DFT results

When the (112) surface of Co3Ni4Pt in P4/mmm is calculated with r2SCAN meta-GGA, the surface energy is 2.0 J/m². When Ni₃TiO₅ in Cm is calculated with r2SCAN+U, the calculated band gap is 2.3 eV. We ran r2SCAN meta-GGA on BaInAlSi in Cmcm and found that its density is 4.86 g/cm³, its energy above competing phases is 71 meV/atom, its cohesive energy is 3.58 eV/atom and its states at Fermi level is 0.25 per eV per atom. When LaGeO₂(PO₄) in P2₁/c is calculated with r2SCAN+rVV10, the density is 5.12 g/cm³, the energy above competing phases is 171 meV/atom and the cohesive energy is 5.91 eV/atom. When MgAl₂SiN₄ in Pmn2₁ is calculated with r2SCAN+rVV10, the calculated band gap is 4.9 eV. When BaYGe₂ in C2/m is calculated with r2SCAN meta-GGA, the density is 5.47 g/cm³, the energy above competing phases is 39 meV/atom, the cohesive energy is 4.29 eV/atom and the states at Fermi level is 0.42 per eV per atom. When BaCaSi in P4/nmm is calculated with r2SCAN+rVV10, the density is 3.42 g/cm³ and the cohesive energy is 3.64 eV/atom. When Zn₃Mn₅O₈ in Pmc2₁ is calculated with r2SCAN+U, the volume is 13 Å³ per atom. When Ta₂MnCoRu₄ in P4/mmm is calculated with r2SCAN meta-GGA, the magnetic moment is 0.9 μB per atom. When Y₂Mg₂RhIr₄Zn₃ in Pm is calculated with r2SCAN meta-GGA, the magnetic moment is 0.0 μB per atom. When Cr6PdGa4 in P4/mmm is calculated with DFT (PBEsol), the shear modulus is 89 GPa and the Young's modulus is 230 GPa. When LiFe3Pt2O9 in P63/mcm is calculated with r2SCAN+U, the largest atomic moment is 3.78 μB, the magnetisation is 0.36 T and the lead of parallel spins over the best other order is -252 meV per magnetic atom. When NaTlSb₂TeS₃ in P1̄ is calculated with a learned potential, harmonic, on a structure that the potential relaxed and DFT didn't, the lowest optical phonon at Γ (negative if imaginary) by a learned potential is 12 cm⁻¹, the highest phonon at Γ without the LO shift by a learned potential is 365 cm⁻¹, the lowest phonon among the waves that double the cell (negative if imaginary) by a learned potential is 8 cm⁻¹, the most imaginary phonon (negative, or 0 if there is none) by a learned potential is 0 cm⁻¹, the top of the phonon spectrum by a learned potential is 369 cm⁻¹ and the mean phonon frequency by a learned potential is 133 cm⁻¹. We ran r2SCAN meta-GGA on Zn3TiO5 in Pmn21 and found that its volume is 11 Å³ per atom. When the ZnGa₂S₄(112̄1) surface in P3̄m1 is calculated with r2SCAN meta-GGA (remark: perhaps lowered by a distortion), the surface energy is 0.1 J/m². We ran r2SCAN meta-GGA on Mn₃Ni₁₄Be₈Si₃ in P4/mmm and found that its bulk modulus is 193 GPa. When NbFe₂Rh₃ in P4/mmm is calculated with r2SCAN meta-GGA (remark: the magnetic order is undecided), the magnetic moment is 1.0 μB per atom. We ran r2SCAN+U on BaCuFeF₆ in P1̄ and found that its density is 4.93 g/cm³, its energy above competing phases is 48 meV/atom and its states at Fermi level is 0.16 per eV per atom. We ran r2SCAN meta-GGA on Mn₄GaAlC₂ in P6̄m2 and found that its magnetic moment is 0.0 μB per atom. When Zn₄TiO₅ in P6̄m2 is calculated with r2SCAN+U, the magnetic moment is 0.0 μB per atom. We ran r2SCAN meta-GGA on Fe₃CoCuAl₅ in Pm and found that its density is 5.74 g/cm³, its energy above competing phases is 32 meV/atom, its cohesive energy is 4.33 eV/atom and its states at Fermi level is 0.43 per eV per atom. We ran r2SCAN meta-GGA on Li₃Ba₃BeB₂₃ in P4mm and found that its volume is 11 Å³ per atom. We ran r2SCAN meta-GGA on SnSi₅ in P2/m and found that its density is 3.26 g/cm³, its cohesive energy is 4.39 eV/atom and its states at Fermi level is 0.064 per eV per atom. We ran PBEsol+DMFT at 600 K with a fixed double counting, paramagnetic on CoPd₇Ga₄ in P2₁/m (double counting: fixed, bands: pbesol, kelvin: 600) and found that its paramagnet's gap by DMFT is 0.0 eV, its mass enhancement by DMFT is 1.82, its electronic heat capacity coefficient γ by DMFT, per formula unit is 27.8 mJ/(mol K²), its paramagnet's largest lasting local moment along one axis by DMFT is 0.97 μB and its largest instantaneous local moment along one axis by DMFT is 1.64 μB. We ran r2SCAN+rVV10 on Cu₂HgSn₂O₄ in C2/m and found that its calculated band gap is 0.0 eV. When LaYHfO5 in Pbca (no spin) is calculated with r2SCAN+rVV10, the volume is 14 Å³ per atom. When CoMn₂Br₆ in Pnnm is calculated with HSE06 hybrid DFT, the calculated least direct gap is 3.17 eV. We ran r2SCAN meta-GGA on InOsO₄ in I4₁md and found that its largest altermagnetic splitting is 0.53 eV, its mean altermagnetic splitting is 0.116 eV and its lead of the best altermagnetic order over the best other is 43.9 meV per magnetic atom. We ran r2SCAN+U on TiV₂O₅ in Cc and found that its density is 4.54 g/cm³ and its energy above competing phases is -8 meV/atom. Measurements on TiV2O5 (berdesinskiite, C2/c) find a density of 4.536 g/cm³ (from X-ray cell). We ran r2SCAN meta-GGA on YCr in Pbcm and found that its magnetic moment is 0.1 μB per atom. We ran r2SCAN meta-GGA on TcBO₄ in I4₁/amd and found that its formation energy is -1.7 eV per atom. When GaNbTe3 in P-3 is calculated with r2SCAN+rVV10, the volume is 29 Å³ per atom.